{"formula": "fergusonite LuNbO4", "sg": "No. 15", "xc": "r2SCAN", "computed VBM–CBM gap [eV]": 4.07}
{"formula": "Li2SnSiS4", "sg": "No. 8", "xc": "G0W0 with spin-orbit coupling", "computed VBM–CBM gap [eV]": 3.12}